First-principles data

formula	symmetry	system	theory	calculated widest gap near the Fermi level [eV]	calculated gap between filled and empty levels [eV]
K₂BaMnV₂O₈	P3̄m1, No. 164	neutral vanadium-site vacancy, periodic cell with 28 atoms	r²SCAN+rVV10	1.099	0.000